Task: estimate the transition-state theory on rev-vdW-DF2//r2SCAN+rVV10 result for the reaction Ge2H6(g) + H* → GeH3* + GeH4(g) (exchange with a surface group; the molecule's Ge atom gives one of its own H atoms to the leaving group, and takes the surface's) at a surface Si atom on H-covered Si(001)-2×1, strained by +1.5% in its plane (2.44 nm² cell) (remark: not checked against measurements).
Answer: log10 r (r in s⁻¹ per free site), from the gas phase at 1 Torr and 400 °C -5.2, log10 r (r in s⁻¹ per free site), from the gas phase at 1 Torr and 600 °C -3.2, log10 r (r in s⁻¹ per free site), from the gas phase at 1 Torr and 800 °C -1.9, log10 r (r in s⁻¹ per free site), from the gas phase at 1 Torr and 1000 °C -0.9, log10 of the rate constant in s⁻¹ from the adsorbed state at 400 °C 3.3 and log10 of the rate constant in s⁻¹ from the adsorbed state at 600 °C 5.8

Q: What does transition-state theory on r2SCAN+rVV10 give for the etch step (*O)2HfF2 + H2O(g) → (*O)HfF2(OH) + *OH (H2O breaking the Hf-O back bond; once the site has reacted with 1 HF; Hf in place of the reacting Si atom; the site also has a dative bond to *OH) on α-cristobalite SiO2(101) with 4.9 single silanols per nm² (1.63 nm² cell) (remark: this method missed its lab check on barriers)?
A: The log₁₀ of the barrier-crossing rate (s⁻¹ per free site) from the gas phase at 250 °C and 1 Torr is 2.5, the log₁₀ of the barrier-crossing rate (s⁻¹ per free site) from the gas phase at 600 °C and 1 Torr is 2.4, the log10 of the rate constant in s⁻¹ for reaction from the adsorbed state at 25 °C is -3.0, the log10 of the rate constant in s⁻¹ for reaction from the adsorbed state at 250 °C is 3.6 and the log10 of the rate constant in s⁻¹ for reaction from the adsorbed state at 600 °C is 7.1.

Task: estimate the transition-state theory on HSE06-D3(BJ)//r2SCAN+rVV10 result for the reaction Si2H6(g) → Si2H5* + H* (dissociative adsorption) at the two atoms of one dimer (bare Si and bare Si) on clean 2×1 surface of pseudomorphic Si$_{0.5}$Ge$_{0.5}$(001) with the Si in-plane lattice parameter (in-plane strain −2.0%) (2.36 nm² cell) (remark: r2SCAN+rVV10 missed its lab check on barriers; one random arrangement of the alloy).
Answer: log10 r (r in s⁻¹ per free site), from the gas phase at 1 Torr and 600 °C 4.1, log10 r (r in s⁻¹ per free site), from the gas phase at 1 Torr and 800 °C 3.6, log10 r (r in s⁻¹ per free site), from the gas phase at 1 Torr and 1000 °C 3.2, log10 of the rate constant in s⁻¹ from the adsorbed state at 400 °C 10.4, log10 of the rate constant in s⁻¹ from the adsorbed state at 600 °C 10.7 and log10 of the rate constant in s⁻¹ from the adsorbed state at 800 °C 10.9